CaSnSr₂Te₄ (P2/m); M08-HX; calculated largest energy gap near the Fermi level: 4.170 eV; calculated occupied-unoccupied gap: 4.170 eV
andalusite (Al₂O₅Si), H(O) center (site 4 of 4), 1-in-20 replacement; HSE06; calculated largest energy gap near the Fermi level: 3.484 eV; calculated occupied-unoccupied gap: 2.117 eV; M_tot per cell: 1 μ_B; max. atomic spin moment ms: 0.157 μ_B; vs experiment: undoped Al2O5Si (andalusite, Pnnm): band gap 9.2 eV (300 K, normal-incidence specular reflectance)
stannite CZGS (I-42m), substitutional boron impurity at the copper site, site fraction 1/8; HLE16; calculated largest energy gap near the Fermi level: 1.287 eV; calculated occupied-unoccupied gap: 0.000 eV; vs experiment: undoped Cu2ZnGeS4 (stannite, I-42m): band gap 2.25 eV (300 K, direct)
BiF₆In (R3̄); rVV10; calculated largest energy gap near the Fermi level: 4.106 eV; calculated occupied-unoccupied gap: 4.106 eV